Simulation summary

We ran optB88-vdW//rev-vdW-DF2 on the reaction CH2CCHC* → CH2C* + CHC* on Si-terminated PtSi(011) (axes b < a < c) (remark: not checked against measurements; the surface itself rearranges) and found that its reaction energy E_rxn, non-interacting separate adsorbates is 0.80 eV.
When scission of surface-bound COH into surface-bound OH and a carbon adatom on Ni(111) is calculated with r2SCAN+rVV10//rev-vdW-DF2 (remark: the same calculation in rev-vdW-DF2 missed its lab check), the E_TS − E_IS, with the adsorbed reactant as initial state is 1.74 eV.
When the aqueous-phase complexation reaction As(OH)₃ + C₄H₆O₆ ⇌ As(C₄H₄O₆)(OH) + 2 H₂O (ligand, in any protonation state: L-tartrate) is calculated with ωB97M-V/SMD//B3LYP-D4 with 12 explicit outer waters (remark: not checked against measurements, and ωB97M-V/SMD's mean absolute error on binding constants is 1.8 log units; a structure keeps a stray imaginary mode), the log10(K_eq) at T = 25 °C is 1.9 and the ΔG°_rxn(25 °C) is -10.9 kJ mol⁻¹.
We ran HSE06 on r2SCAN geometries on an O atom (bonded to 2 In and 2 Ga; 3.77 Å from the defect) at an O vacancy holding one H (charge +1; as H on metal; the missing O was bonded to 4 In; nearest metals In at 2.1 Å, In at 2.2 Å, In at 2.3 Å, Ga at 3.3 Å and In at 3.6 Å) in amorphous In-Ga oxide (In:Ga = 1:2) (remark: such values missed their lab check; a learned potential made the glass) and found that its C_Q (e²qQ/h) of ¹⁷O is 3.02 MHz.
We ran RPBE on r2SCAN geometries on Al migration by the vacancy mechanism in MoP (P-6m2) (on P's site, paired with a vacancy of P) (remark: the same calculation in r2SCAN missed its lab check) and found that its Q at fixed vacancy concentration is 1.83 eV.
We ran r2SCAN+rVV10 on AlMe2Cl adsorbed on bare anatase TiO2(001) (coverage 0.78 per nm², intact) (remark: the real surface's reconstruction is left out; at best metastable, as a reacted form is lower in r2SCAN+rVV10) and found that its shortest bond from adsorbate C to surface Ti is 2.20 Å, its shortest bond from adsorbate Al to surface O is 1.83 Å, its maximum change in Al–C bond length upon adsorption is 0.346 Å, its maximum change in Al–Cl bond length upon adsorption is 0.182 Å and its maximum change in C–H bond length upon adsorption is 0.015 Å.
We ran detailed balance with unit sticking on r2SCAN+rVV10//rev-vdW-DF2 on SiCl₂ adsorbed on the (101̄2) facet of NbSi₂ with Si as the terminating layer (remark: the same calculation in rev-vdW-DF2 missed its lab check on binding energies) and found that its log10 of the rate constant for desorption in s⁻¹ at 200 °C is -7.4, its log10 of the rate constant for desorption in s⁻¹ at 300 °C is -3.3 and its log10 of the rate constant for desorption in s⁻¹ at 400 °C is -0.4.
We ran CCSD(T)//ωB97X-D3(BJ) on gaseous SiFClBr (name: bromochlorofluorosilyl radical) (remark: not checked against measurements) and found that its vertical IE is 9.29 eV, its EA_vert is 1.92 eV, its EA_ad is 2.89 eV and its vertical detachment energy of the anion is 3.73 eV.
When the etch step (*O)SiCl3 + HCl(g) + H2O(g) → *OH + H2O(g) + SiCl4(g) (HCl breaking the last Si-O back bond, with H2O as the proton's relay; once the site has reacted with 2 HCl) on a-SiO₂ (4.1 OH/nm²) (at the Si that starts bonded to O at 1.61, Cl at 2.01, Cl at 2.03 and Cl at 2.04 Å, whose 1.61 Å bond breaks, 1.45 nm² cell) is calculated with HSE06-D3(BJ)//r2SCAN+rVV10 (remark: r2SCAN+rVV10 missed its lab check on barriers; one patch of a glass that a learned potential made; one site of one small amorphous model; the surface is metastable, as it has a lower form), the transition-state energy relative to the separated reactants is 0.22 eV and the backward barrier from the surface-bound products is 0.58 eV.
We ran HSE06 on r2SCAN geometries on an O atom (bonded to 1 Ga and 2 Zn; 2.93 Å from the defect) at interstitial H (charge -1; as a hydroxyl; nearest metals Zn at 2.5 Å, Zn at 2.5 Å, Zn at 2.6 Å, Zn at 2.6 Å and Zn at 3.1 Å) in amorphous Ga-Zn oxide (Ga:Zn = 1:5) (remark: such values missed their lab check; a learned potential made the glass; metals trap two of the electrons, and in HSE06 such forms are almost never as stable as charge +1; includes a lasting rearrangement of the glass; the sign means little, as η is near 1) and found that its C_Q (e²qQ/h) of ¹⁷O is -3.95 MHz.
When the Agᵢ defect in monoclinic HfO₂ (No. 14) is calculated with HSE06 (remark: a lower state may be missing; the carriers may be the host's own; this method missed its lab check on levels), the zero-phonon line (ZPL) for electron capture at q = +2 is 4.14 eV, the Franck–Condon shift for electron capture at charge +2 is 1.51 eV, the mean phonon energy E_ph for capture of an electron by the +2 charge state is 60 meV, the classical electron capture barrier for charge state +2 is 1.14 eV, the peak emission energy E_em for electron capture at charge +2 (if radiative) is 2.63 eV and the 300 K emission peak width (FWHM) for capture of a CBM electron by the +2 charge state is 0.78 eV.
When a Cl atom (bonded to Si, and to Zn of the surface) of intact adsorbed SiCl4 on bare amorphous InGaZnO4 (coverage 0.86 per nm²) is calculated with r2SCAN on r2SCAN+rVV10 geometries (remark: one small patch, and a learned potential made the glass; at best metastable, as a reacted form is lower), the ground-state QTAIM charge of Cl is -0.67 e, the Bader charge on core-ionised Cl, counting the hole's positive charge is 0.02 e and the increase in the adsorbate's Bader electron population with the core hole (an overestimate of the charge transfer) is 0.22.
We ran binary-encounter-Bethe (BEB) theory on Hartree-Fock orbitals with an ωB97M-V threshold on gaseous GaH3(thf) (name: trihydrido(tetrahydrofuran)gallium) (remark: not checked against measurements) and found that its total electron-impact ionization cross section Q_ion(70 eV) is 15.1 Å², its total electron-impact ionization cross section Q_ion(100 eV) is 14.8 Å², its total electron-impact ionization cross section Q_ion(200 eV) is 12.0 Å², its total electron-impact ionization cross section Q_ion(500 eV) is 7.32 Å² and its total electron-impact ionization cross section Q_ion(1000 eV) is 4.54 Å².
We ran HSE06+D3(BJ)//r2SCAN+rVV10 on the Ag_6 cluster on a 1T-HfS₂ monolayer (unreacted with the surface) (remark: the same calculation in r2SCAN+rVV10 missed its lab check; the program warned about an electronic state) and found that its energy of the heaped or upright form less the flat-lying form is -0.40 eV.
When O at the Σ9 (221)[1-10] symmetric tilt grain boundary in fcc Rh (one solute atom per 0.87 nm²) is calculated with r²SCAN (remark: only its sign was checked against measurements; the host has moments that may be an artifact), the ΔW_sep per solute atom (Rice-Wang), solute at the most stable site of either fracture surface, negative for embrittlement is -2.32 eV and the change in work of separation per area, solute in the most favourable surface site on either side of the fracture is -0.43 J/m^2.
When the reaction [C5H9O2]* + Ru(EtCp)2 → EtCp* + [C5H9O2]Ru(EtCp) (Ru(EtCp)2 = bis(ethylcyclopentadienyl)ruthenium) at a full inhibitor layer of pivalic acid (bound by tBuCOOH + NH2* → C5H9O2* + NH3; 3.4 per nm²) on amorphous Si₃N₄ with 4.3×10¹⁴ cm⁻² NH₂ and 4.3×10¹⁴ cm⁻² NH (1.16 nm² cell, gas at 10 Pa) is calculated with transition-state theory on r2SCAN+rVV10 (remark: not checked against measurements; from a constrained structure, not a true saddle; its edge-sharing tetrahedra may be unusually reactive; one patch of a glass that a learned potential made; other bonds change too; the slab has a lower form; with estimated vibrations), the Arrhenius activation energy of the reaction from the adsorbed state at 250 °C is 9.32 eV, the log10 of the prefactor of the reaction from the adsorbed state in s⁻¹ at 250 °C is 12.9, the base-10 logarithm of the unimolecular rate constant from the adsorbed state in s⁻¹ at 250 °C is -76.8 and the log10 of the reactive sticking coefficient at 250 °C is -90.0.